crystal & case & functional & remark & result \\
\hline
bare Mo(110) & reaction [C4H9O3P]H* + MoF6 → [C4H9O3P]MoF5* + HF at a full inhibitor layer of butylphosphonic acid (bound by BuPO3H2 → PC4H10O3* + ½ H2; 5.9 per nm²), less one molecule per cell,, 1.54 nm² cell, gas at 10 Pa & transition-state theory on rev-vdW-DF2//r2SCAN+rVV10 & not checked against measurements; each molecule is taken to wait as the bound ion; from a constrained structure, not a true saddle; the adsorbed precursor is ionized, so this holds only at about one per cell; the reference layer relaxed to a lower form; the top may be a constrained point on the way into the layer; with estimated vibrations & Arrhenius activation energy of the reaction from the adsorbed state at 400 °C 1.70 eV; base-10 logarithm of the unimolecular rate constant from the adsorbed state in s⁻¹ at 400 °C -0.6 \\
amorphous HfO2 with 6.7 OH per nm² & reaction Mo(cht)(CO)3 → Mo(cht)(CO)2* + CO (Mo(cht)(CO)3 = tricarbonyl(cycloheptatriene)molybdenum), 1.19 nm² cell, gas at 10 Pa & transition-state theory on optB88-vdW//r2SCAN+rVV10 & r2SCAN+rVV10 missed its lab check on sticking probabilities; one patch of a glass that a learned potential made; the saddle may be that of another motion & Arrhenius activation energy of the reaction from the adsorbed state at 250 °C 1.73 eV; base-10 logarithm of the unimolecular rate constant from the adsorbed state in s⁻¹ at 250 °C -4.6; log10 of the reverse rate constant in s⁻¹ at 250 °C 6.4; log10 of the reactive sticking coefficient at 250 °C -11.6 \\
amorphous Al$_{2}$O$_{3}$ surface bearing 7.2 OH groups per nm² & reaction [C6H5FN]* + MoCl5 → Cl* + [C6H5FN]MoCl4 at a full inhibitor layer of FC6H4NH2 (bound by FC6H4NH2 + OH* → C6H5NF* + H2O; 3.6 per nm²), 1.11 nm² cell, gas at 10 Pa & transition-state theory on r2SCAN+rVV10 & not checked against measurements; from a constrained structure, not a true saddle; one patch of a glass that a learned potential made; the adsorbed precursor is ionized, so this holds only at about one per cell; the constraint may raise the top; the slab has a lower form; with estimated vibrations & Arrhenius activation energy of the reaction from the adsorbed state at 400 °C 1.65 eV; log10 of the pre-exponential factor for the reaction from the adsorbed state in s⁻¹ at 400 °C 10.3; base-10 logarithm of the unimolecular rate constant from the adsorbed state in s⁻¹ at 400 °C -2.0 \\
amorphous SiO$_{2}$ after drying, with exposed, strained Si and a free OH coverage of 1.4 per nm² & reaction HfCl4 → HfCl3* + Cl* (opening one of the surface's Si-O bonds), 1.45 nm² cell, gas at 10 Pa & transition-state theory on optB88-vdW//r2SCAN+rVV10 & r2SCAN+rVV10 missed its lab check on sticking probabilities; a higher saddle may lie on the way; one patch of a glass that a learned potential made; the slab has a lower form & Arrhenius activation energy of the reaction from the adsorbed state at 250 °C 0.38 eV; base-10 logarithm of the unimolecular rate constant from the adsorbed state in s⁻¹ at 250 °C 9.2; log10 of the reverse rate constant in s⁻¹ at 250 °C -7.0; log10 of the reactive sticking coefficient at 250 °C 0.0 \\
amorphous TiO$_{2}$ surface bearing 4.1 OH groups per nm² & reaction O-H* + TiCl4 → O-TiCl3* + HCl at a full inhibitor layer of (dimethylamino)trimethylsilane (bound by SiMe3(NMe2) + H* → SiC3H9* + C2H7N; 3.4 per nm²), less one molecule per cell,, 1.46 nm² cell, gas at 10 Pa & transition-state theory on optB88-vdW//r2SCAN+rVV10 & not checked against measurements; one patch of a glass that a learned potential made; with estimated vibrations & Arrhenius activation energy of the reaction from the adsorbed state at 250 °C 0.67 eV; base-10 logarithm of the unimolecular rate constant from the adsorbed state in s⁻¹ at 250 °C 6.6; log10 of the reverse rate constant in s⁻¹ at 250 °C 6.9; log10 of the desorption rate constant of the gaseous product in s⁻¹ at 250 °C 12.7; log10 of the reactive sticking coefficient at 250 °C -2.4 \\
Si$_{0.5}$Ge$_{0.5}$(100) whose mixed Si-Ge dimers bear OH on Si and H on Ge, on alternating sides of the row & reaction O-H* + HfCl4 → O-HfCl3* + HCl at a full inhibitor layer of (dimethylamino)trimethylsilane (bound by SiMe3(NMe2) + H* → SiC3H9* + C2H7N; 3.3 per nm²), less one molecule per cell,, 1.22 nm² cell, gas at 10 Pa & transition-state theory on HSE06-D3(BJ)//r2SCAN+rVV10 & not checked against measurements; one random arrangement of the alloy; with estimated vibrations & Arrhenius activation energy of the reaction from the adsorbed state at 250 °C 0.86 eV; base-10 logarithm of the unimolecular rate constant from the adsorbed state in s⁻¹ at 250 °C 4.8; log10 of the reverse rate constant in s⁻¹ at 250 °C 10.9; log10 of the reactive sticking coefficient at 250 °C -1.0 \\
clean (111) facet of Cu & reaction AlH3(NMe3) → AlH3* + NMe3* (AlH3(NMe3) = trihydrido(trimethylamine)aluminium) at a full inhibitor layer of butanethiol (bound by BuSH → C4H9S* + ½ H2; 6.1 per nm²), 1.48 nm² cell, gas at 10 Pa & transition-state theory on rev-vdW-DF2//r2SCAN+rVV10 & not checked against measurements; a higher saddle may lie on the way; an unconfirmed saddle; includes a rearrangement of the surface; other bonds change too; the inhibitors move aside, over an unknown barrier; with estimated vibrations & Arrhenius activation energy of the reaction from the adsorbed state at 250 °C 2.39 eV; base-10 logarithm of the unimolecular rate constant from the adsorbed state in s⁻¹ at 250 °C -10.7; log10 of the reverse rate constant in s⁻¹ at 250 °C -11.0; log10 of the reactive sticking coefficient at 250 °C -25.7 \\
bare Ru(0001) & reaction HfCp2Me2 → C12H15Hf* + H* (by C-H scission; HfCp2Me2 = bis(cyclopentadienyl)dimethylhafnium) at a full inhibitor layer of (dimethylamino)trimethylsilane (bound by SiMe3(NMe2) → SiC5H14N* + ½ H2; 1.9 per nm²), 1.57 nm² cell, gas at 10 Pa & transition-state theory on rev-vdW-DF2//r2SCAN+rVV10 & not checked against measurements; the inhibitors move aside, over an unknown barrier; with estimated vibrations & Arrhenius activation energy of the reaction from the adsorbed state at 250 °C 0.40 eV; base-10 logarithm of the unimolecular rate constant from the adsorbed state in s⁻¹ at 250 °C 6.7; log10 of the reverse rate constant in s⁻¹ at 250 °C 4.0; log10 of the reactive sticking coefficient at 250 °C -7.1 \\
clean (0001) facet of Co & reaction Hf(NEtMe)4 → C12H31HfN4* + H* (by C-H scission; Hf(NEtMe)4 = tetrakis(ethylmethylamido)hafnium), 1.47 nm² cell, gas at 10 Pa & transition-state theory on rev-vdW-DF2//r2SCAN+rVV10 & this method missed its lab check on sticking probabilities; with estimated vibrations & Arrhenius activation energy of the reaction from the adsorbed state at 250 °C 0.39 eV; base-10 logarithm of the unimolecular rate constant from the adsorbed state in s⁻¹ at 250 °C 11.2; log10 of the reverse rate constant in s⁻¹ at 250 °C 6.1; log10 of the reactive sticking coefficient at 250 °C 0.0 \\
amorphous WO3 with 4.1 OH per nm² (a model of tungsten's native oxide), carrying the product of O-H* + Ru(dmbd)(CO)3 → O-Ru(CO)3(dmbd·H)* & reaction Ru(CO)3(dmbd·H)* + H2 → Ru(CO)2(dmbd·H)(H2)* + CO, 1.46 nm² cell, gas at 10 Pa & transition-state theory on r2SCAN+rVV10 & not checked against measurements; one patch of a glass that a learned potential made; the ligand could probably leave far faster unaided; the saddle may be that of another motion; with estimated vibrations & Arrhenius activation energy of the reaction from the adsorbed state at 250 °C 1.42 eV; log10 of the pre-exponential factor for the reaction from the adsorbed state in s⁻¹ at 250 °C 14.5; base-10 logarithm of the unimolecular rate constant from the adsorbed state in s⁻¹ at 250 °C 0.8; log10 of the reverse rate constant in s⁻¹ at 250 °C 8.8; log10 of the reactive sticking coefficient at 250 °C -12.2 \\
bare W(110) & reaction MoOCl4 → MoOCl3* + Cl* at a full inhibitor layer of butanethiol (bound by BuSH → C4H9S* + ½ H2; 6.1 per nm²), 1.48 nm² cell, gas at 10 Pa & transition-state theory on r2SCAN+rVV10 & not checked against measurements; each molecule is taken to wait as the bound ion; from a constrained structure, not a true saddle; the adsorbed precursor is ionized, so this holds only at about one per cell; the inhibitors move aside, over an unknown barrier; the top may be a constrained point on the way into the layer; with estimated vibrations & Arrhenius activation energy of the reaction from the adsorbed state at 400 °C 2.36 eV; log10 of the pre-exponential factor for the reaction from the adsorbed state in s⁻¹ at 400 °C 12.2; base-10 logarithm of the unimolecular rate constant from the adsorbed state in s⁻¹ at 400 °C -5.5; log10 of the site-normalized forward reaction rate in s⁻¹ at 400 °C, treating the reaction as irreversible -5.7 \\
clean C54-TiSi$_{2}$(001) surface & reaction Hf(MeCp)2Me(OMe) → C14H19HfO* + H* (by C-H scission; Hf(MeCp)2Me(OMe) = methoxo(methyl)bis(methylcyclopentadienyl)hafnium), 1.57 nm² cell, gas at 10 Pa & transition-state theory on r2SCAN+rVV10 & this method missed its lab check on sticking probabilities; a lower, reacted state exists; the saddle may be that of another motion; the slab has a lower form; with estimated vibrations & Arrhenius activation energy of the reaction from the adsorbed state at 250 °C 0.20 eV; log10 of the pre-exponential factor for the reaction from the adsorbed state in s⁻¹ at 250 °C 12.6; base-10 logarithm of the unimolecular rate constant from the adsorbed state in s⁻¹ at 250 °C 10.6; log10 of the reverse rate constant in s⁻¹ at 250 °C 6.5; log10 of the reactive sticking coefficient at 250 °C 0.0 \\
pristine TiN(100) & reaction Ru(tmm)(CO)3 → Ru(tmm)(CO)2* + CO* (Ru(tmm)(CO)3 = tricarbonyl(trimethylenemethane)ruthenium) at a full inhibitor layer of p-toluidine (bound by toluidine → C7H8N* + ½ H2; 5.6 per nm²), 1.78 nm² cell, gas at 10 Pa & transition-state theory on rev-vdW-DF2//r2SCAN+rVV10 & not checked against measurements; a surface atom is drawn up, over an unknown barrier; from a constrained structure, not a true saddle; its electronic state is in doubt; with estimated vibrations & Arrhenius activation energy of the reaction from the adsorbed state at 250 °C 6.69 eV; base-10 logarithm of the unimolecular rate constant from the adsorbed state in s⁻¹ at 250 °C -53.1; log10 of the reactive sticking coefficient at 250 °C -68.8 \\
clean CoSi$_{2}$(111) surface with Si-Co-Si trilayer termination & reaction MoO2Cl2 → MoO2Cl* + Cl* at a full inhibitor layer of butanethiol (bound by BuSH → C4H9S* + H*; 3.6 per nm²), less one molecule per cell,, 1.10 nm² cell, gas at 10 Pa & transition-state theory on rev-vdW-DF2//r2SCAN+rVV10 & not checked against measurements; with estimated vibrations & Arrhenius activation energy of the reaction from the adsorbed state at 400 °C 0.35 eV; base-10 logarithm of the unimolecular rate constant from the adsorbed state in s⁻¹ at 400 °C 10.6; log10 of the reverse rate constant in s⁻¹ at 400 °C 12.1; log10 of the site-normalized forward reaction rate in s⁻¹ at 400 °C, treating the reaction as irreversible 4.2 \\
(0001) facet of hexagonal La$_{2}$O$_{3}$ bearing 10.0 hydroxyl (OH) groups per square nanometer & reaction Ru(tmm)(CO)3 → RuC7H6O3* (in which the surface's O-H bond parts; Ru(tmm)(CO)3 = tricarbonyl(trimethylenemethane)ruthenium) at a full inhibitor layer of aniline (bound by aniline + OH* → C6H6N* + H2O; 3.3 per nm²), 1.20 nm² cell, gas at 10 Pa & transition-state theory on optB88-vdW//r2SCAN+rVV10 & not checked against measurements; the inhibitors move aside, over an unknown barrier; the slab has a lower form; the surface has many forms, and lower ones may exist; with estimated vibrations & Arrhenius activation energy of the reaction from the adsorbed state at 250 °C 1.84 eV; base-10 logarithm of the unimolecular rate constant from the adsorbed state in s⁻¹ at 250 °C -5.4; log10 of the reactive sticking coefficient at 250 °C -15.2 \\
amorphous MoO3 with 4.1 OH per nm² (a model of molybdenum's native oxide) & reaction Mo(MeCp)(CO)2(NO) → Mo(MeCp)(CO)(NO)* + CO (Mo(MeCp)(CO)2(NO) = dicarbonyl(methylcyclopentadienyl)(nitrosyl)molybdenum), 1.46 nm² cell, gas at 10 Pa & transition-state theory on r2SCAN+rVV10 & this method missed its lab check on sticking probabilities; an upper limit; from a constrained structure, not a true saddle; one patch of a glass that a learned potential made; with estimated vibrations & Arrhenius activation energy of the reaction from the adsorbed state at 250 °C 0.68 eV; log10 of the pre-exponential factor for the reaction from the adsorbed state in s⁻¹ at 250 °C 12.0; base-10 logarithm of the unimolecular rate constant from the adsorbed state in s⁻¹ at 250 °C 5.4; log10 of the reactive sticking coefficient at 250 °C -3.2 \\